Simulation summary

compound  symmetry  case  method  remark  result
hydroxylated α-Al2O3(0001), with 15.3 bridging OH per nm²  -  N atom (in C4H13N2Si; bonded to 2 C and Si; accepting an H bond from O; one of 2 alike) of the adsorbed product of the step O-H* + SiH(NMe2)3 → O-SiH(NMe2)2* + HNMe2, coverage 0.73 per nm²  PBEsol ΔSCF on r2SCAN+rVV10 geometries  not checked against measurements; the product may have lower forms  EB(N 1s) − EB(N 1s, N bonded to 2 C and Si in gas-phase SiH(NMe2)3) -0.79 eV
Si₃N₄/GaN (polar faces)  -  N atom (bonded to 3 Si at 1.72 to 1.73 Å; 2.8 Å from the defect's centre; 3.5 Å into the amorphous Si3N4 from the interface at the Ga face (0001) of GaN) at an N vacancy (charge +3; 5.1 Å into the amorphous Si3N4 from the interface at the Ga face (0001) of GaN) in a stack  r2SCAN ΔSCF on HSE06 geometries  atoms' shifts narrowly missed their lab check; one small model of the interface; includes a wider rearrangement of the stack; a lower structure may be missing; includes this model's interface dipole  N 1s XPS chemical shift relative to the average binding energy inside defect-free GaN 1.32 eV
α-cristobalite SiO2(101) with 4.9 F per nm²  -  N atom (bonded to 2 C and Zr; one of 3 alike) of intact adsorbed Zr(NMe2)4, coverage 0.61 per nm²  HSE06 ΔSCF on r2SCAN+rVV10 geometries  not checked against measurements; at best metastable, as a reacted form is lower  N 1s CLS (reference: N coordinated to 2 C and 1 Zr in a free Zr(NMe2)4 molecule) 0.70 eV
Si₃N₄ with an overlayer of SiO₂  -  N atom (bonded to 2 Si at 1.61 to 1.64 Å with an angle of 117°; 0.0 Å from the defect's centre; 4.4 Å into the amorphous Si3N4 from the interface) at an N dangling bond (backed by two Si) (charge -1; 4.4 Å into the amorphous Si3N4 from the interface) in a stack  HSE06 ΔSCF  atoms' shifts narrowly missed their lab check; one small model of the interface  N 1s BE shift vs. the same atom without the defect -2.92 eV
wurtzite GaN  -  Ti at an interstitial site (Tiᵢ), charge +4, atom: N with 1 Ti at 1.82 Å and 3 Ga at 2.03 to 2.07 Å, 1.8 Å from the defect  HSE06 ΔSCF on r2SCAN geometries  such values missed their lab check  EB(N 1s) − EB(N 1s, perfect crystal) 2.17 eV
bare β-Si3N4(0001)  -  N atom (bonded to 2 C and Si, and to Si of the surface; one of 2 alike) of intact adsorbed SiMe2(NMe2)2, coverage 0.67 per nm²  r2SCAN ΔSCF on r2SCAN+rVV10 geometries  not checked against measurements; the surface is metastable, as it has a lower form; at best metastable, as a reacted form is lower  N 1s BE shift referenced to N attached to 2 C and one Si in BDMADMS vapor 2.10 eV; initial-state contribution to ΔEB(N 1s), referenced to the N site with one Si and 2 C neighbors in Si(CH3)2[N(CH3)2]2(g) 3.66 eV; final-state term of the N 1s CLS vs N bonded to 2 C and Si in SiMe2(NMe2)2(g) -1.56 eV
wurtzite AlN  -  pair made of a Be atom occupying an Al lattice site and the N vacancy (Be_Al–V_N), charge +2, atom: N with 1 Be at 1.70 Å and 3 Al at 1.87 to 1.90 Å, 1.7 Å from the defect  PBEsol ΔSCF on r2SCAN geometries  such values missed their lab check  EB(N 1s) − EB(N 1s, perfect crystal) 0.64 eV
monoclinic HfO₂(010) slab contacted on both sides by TiN(001)  -  N atom (bonded to 5 Ti at 2.04 to 2.08 Å; 2.2 Å from the defect's centre; 4.2 Å into the electrode from the electrode's other outer plane) at a Ti vacancy (4.2 Å into the electrode from the electrode's outer plane) in a stack  PBEsol ΔSCF on r2SCAN geometries  atoms' shifts narrowly missed their lab check; one small model of the interface; the stack has a lower, rebuilt form  N 1s BE shift vs. the same atom without the defect -0.56 eV; contribution of initial-state effects to the nitrogen 1s XPS shift compared with the same atom without the defect -0.52 eV; final-state component of the N 1s CLS vs. the same atom in the defect-free cell -0.04 eV
HfO₂(001) (monoclinic, hydroxylated, bridging OH at 7.6 nm⁻²)  -  N atom (bonded to N) of intact adsorbed N2O, adsorption density 0.95 nm⁻²  HSE06 ΔSCF on r2SCAN+rVV10 geometries  not checked against measurements; less sure, as electrons probably drifted into a level that the hole pulls down  N 1s core-level shift with respect to N bound to another N in gaseous N₂O -0.97 eV
amorphous HfO2 and amorphous SiO2 between TiN(001) electrodes with 1.7 more O per nm²  -  N atom (bonded to 6 Ti at 2.07 to 2.12 Å; 3.0 Å from the defect's centre; 2.1 Å into the electrode from the electrode's outer plane against the amorphous HfO2) at an N vacancy (4.2 Å into the electrode from the electrode's outer plane against the amorphous HfO2) in a stack  r2SCAN ΔSCF  atoms' shifts narrowly missed their lab check; one small model of the interface; the stack has a lower, rebuilt form  N 1s BE shift vs. the same atom without the defect 0.11 eV
Al₂SiO₅ on (0001) GaN  -  N atom (bonded to 1 Si at 1.89 Å and 3 Ga at 1.95 to 1.98 Å; bonded to the added Si; 1.6 Å into the GaN from the interface at the Ga face (0001) of GaN) at a Ga dangling bond (backed by three N) with Si in place of the Ga (charge 0; 0.7 Å into the GaN from the interface at the Ga face (0001) of GaN) in a stack  r2SCAN ΔSCF on HSE06 geometries  atoms' shifts narrowly missed their lab check; one small model of the interface  N 1s BE shift vs. the same atom without the defect 0.22 eV
Si₃N₄/Al₀.₂₅Ga₀.₇₅N (polar faces)  -  N atom (bonded to 2 Al at 1.84 to 1.96 Å and 2 Ga at 1.90 to 1.91 Å; 4.6 Å from the defect's centre; 1.3 Å into the Al0.25Ga0.75N from the interface at the N face (000-1) of Al0.25Ga0.75N) at an N vacancy (charge +2; spin moment 1 μB; 5.8 Å into the Al0.25Ga0.75N from the interface at the N face (000-1) of Al0.25Ga0.75N) in a stack  HSE06 ΔSCF  atoms' shifts narrowly missed their lab check; one small model of the interface; the mean of any spin-split line  N 1s BE shift vs. the same atom without the defect 1.56 eV
bare NiSi(010), in the setting Pnma, whose b is the shortest axis  -  N atom (bonded to 2 C and Sn, and to Ni of the surface; one of 2 alike) of intact adsorbed Sn(NMe2)4, coverage 0.44 per nm²  r2SCAN ΔSCF on r2SCAN+rVV10 geometries  not checked against measurements; the thin slab distorts; the surface is metastable, as it has a lower form; at best metastable, as a reacted form is lower  vacuum-referenced N 1s binding-energy shift (using the adsorbate-free surface work function) relative to N bonded to 2 C and Sn in gaseous Sn(NMe2)4 -1.41 eV; initial-state ΔBE of N 1s (reference: N bonded to 2 C and Sn in Sn(NMe2)4 vapor, work function of the adsorbate-free surface added) 1.01 eV; final-state (screening) part of the N 1s shift (relative to N bonded to 2 C and Sn in gaseous Sn(NMe2)4, after adding the adsorbate-free surface's work function) -2.42 eV
SiO₂/GaN (polar faces)  -  N atom (bonded to 4 Ga at 1.86 to 1.99 Å; 3.1 Å from the defect's centre; 1.4 Å into the GaN from the interface at the Ga face (0001) of GaN) at an N vacancy (charge +3; 3.9 Å into the GaN from the interface at the Ga face (0001) of GaN) in a stack  r2SCAN ΔSCF on HSE06 geometries  atoms' shifts narrowly missed their lab check; one small model of the interface; an unsure alignment  N 1s XPS chemical shift relative to the average binding energy inside defect-free GaN 1.33 eV
Si3N4 on Si(001)  -  N atom (bonded to 3 Si at 1.72 to 1.94 Å; 2.5 Å from the defect's centre; 0.8 Å into the amorphous Si3N4 from the interface) at interstitial H (charge -1; 1.0 Å into the Si from the interface) in a stack  PBEsol ΔSCF on HSE06 geometries  atoms' shifts narrowly missed their lab check; one small model of the interface  N 1s BE shift vs. the same atom without the defect 0.77 eV; contribution of initial-state effects to the nitrogen 1s XPS shift compared with the same atom without the defect 0.71 eV; final-state component of the N 1s CLS vs. the same atom in the defect-free cell 0.06 eV
h-BN  P63/mmc  Mg on B's site next to interstitial H, at the measured lattice, charge 0, atom: N with 2 B at 1.39 to 1.40 Å and 1 Mg at 1.91 Å, 1.6 Å from the defect  HSE06 ΔSCF on r2SCAN geometries  such values missed their lab check  EB(N 1s) − EB(N 1s, perfect crystal) -2.26 eV
clean Ta(110)  -  N atom (bonded to 2 C and Si, and to Ta of the surface) of intact adsorbed SiMe3(NMe2), adsorption density 0.81 nm⁻²  RPBE ΔSCF on r2SCAN+rVV10 geometries  not checked against measurements  core-level N 1s binding-energy shift (relative to N bonded to 2 C and Si in gaseous SiMe3(NMe2), after adding the adsorbate-free surface's work function) 0.67 eV
fluorinated wurtzite ZnO(10-10), with 11.9 F per nm²  -  N atom (bonded to 2 C and Si, and to Zn of the surface) of intact adsorbed SiMe3(NMe2), coverage 0.75 per nm²  r2SCAN ΔSCF on r2SCAN+rVV10 geometries  not checked against measurements; the surface is metastable, as it has a lower form; a bond of the surface opens  ΔEB(N 1s) relative to N bound to one Si and 2 C in gaseous (CH3)3SiN(CH3)2 2.34 eV; initial-state component of the N 1s chemical shift with respect to N with one Si and 2 C neighbours in N,N-dimethyltrimethylsilylamine vapour 3.57 eV; N 1s final-state shift relative to N bonded to 2 C and Si in gas-phase DMATMS -1.23 eV
zinc-blende ZnSe  F-43m  N on Se's site next to a vacancy of Se, charge +1, atom: N with 4 Zn at 1.91 to 1.99 Å, part of the defect  r2SCAN ΔSCF  such values missed their lab check  N 1s BE shift referenced to the nitrogen-on-selenium defect with charge -1 0.73 eV; N 1s initial-state CLS vs. N_Se (q = -1) 0.72 eV; final-state screening term in ΔEB(N 1s) relative to N_Se(q = -1) 0.01 eV
Al₂O₃ on (0001) Al₀.₂₅Ga₀.₇₅N  -  N atom (bonded to 2 Al at 1.93 to 2.10 Å and 2 Ga at 1.93 to 1.96 Å; 3.2 Å from the defect's centre; 0.8 Å into the Al0.25Ga0.75N from the interface at the N face (000-1) of Al0.25Ga0.75N) at an N dangling bond (backed by three Al) (charge -1; 1.3 Å into the Al0.25Ga0.75N from the interface at the N face (000-1) of Al0.25Ga0.75N) in a stack  r2SCAN ΔSCF on HSE06 geometries  atoms' shifts narrowly missed their lab check; one small model of the interface; the glass has partly ordered  N 1s BE shift vs. the same atom without the defect -0.32 eV
bare, distorted (100) surface of cubic TaN  -  N atom (bonded to 2 C and Hf) of intact adsorbed Hf(NEtMe)4, adsorption density 0.65 nm⁻²  r2SCAN ΔSCF on r2SCAN+rVV10 geometries  not checked against measurements; the thin slab distorts; the surface is metastable, as it has a lower form; the slab is probably too thin, so it may be 0.4 eV off; the hole is probably overscreened in this small cell; a charge-transfer final state, so the main line may lie higher  core-level N 1s binding-energy shift (relative to N bonded to 2 C and Hf in gaseous Hf(NEtMe)4, after adding the adsorbate-free surface's work function) -0.34 eV; final-state (screening) part of the N 1s shift (relative to N bonded to 2 C and Hf in gaseous Hf(NEtMe)4, after adding the adsorbate-free surface's work function) -1.41 eV
Si(100)-(2×1) with one OH and one H coadsorbed on each dimer in a non-alternating arrangement along the row  -  N atom (in C11H24N3Zr; bonded to 2 C and Zr; accepting an H bond from O; one of 2 alike) of reacted ZrCp(NMe2)3 (turned into C11H24N3Zr (with H from the slab, on O)), adsorption density 0.85 nm⁻²  PBEsol ΔSCF on r2SCAN+rVV10 geometries  not checked against measurements; the surface is metastable, as it has a lower form; other products may be lower  nitrogen 1s core-level binding-energy shift relative to gas-phase CpZr(NMe2)3 N bonded to 2 C and Zr, averaged over 3 atoms -0.74 eV
Si₄O₅N₂-covered Si(001)  -  N atom (bonded to 3 Si at 1.70 to 1.74 Å; 2.4 Å from the defect's centre; 2.1 Å into the amorphous Si4O5N2 from the interface) at a Si dangling bond (backed by two N and one O) with added Cl (charge 0; 2.3 Å into the amorphous Si4O5N2 from the interface) in a stack  r2SCAN ΔSCF on HSE06 geometries  atoms' shifts narrowly missed their lab check; one small model of the interface  N 1s core-level shift with respect to the mean binding energy in the interior of a-Si₄O₅N₂ without the defect -0.20 eV
hydroxylated monoclinic ZrO2(-111), with 4.5 bridging OH per nm²  -  N atom (in C16H41HfN4; bonded to 2 C and Hf; N-C 1.45 to 1.46 Å, N-Hf 2.06 Å; one of 2 alike) of reacted Hf(NEt2)4 (turned into C16H41HfN4 (with H from the slab, on O)), coverage 0.56 per nm²  r2SCAN ΔSCF on r2SCAN+rVV10 geometries  not checked against measurements; other products may be lower  N 1s BE shift from N bonded to 2 C and Hf in gas-phase TDEAH precursor -0.66 eV; initial-state part of the N 1s shift (relative to N bonded to 2 C and Hf in gaseous Hf(NEt2)4) 0.12 eV; final-state (screening) part of the N 1s shift (relative to N bonded to 2 C and Hf in gaseous Hf(NEt2)4) -0.78 eV